[r2SCAN+rVV10] Ge3Si37C40 [Cm]: V/N = 10 Å³/atom
[r2SCAN+rVV10] In₇Te₈Cl₅ [P321]: V/N = 39 Å³/atom
[PBEsol] Hf₂GaB₂Bi [Imm2]: V/N = 16 Å³/atom
[r2SCAN] Sc8Ti13C19 [P-3]: V/N = 12 Å³/atom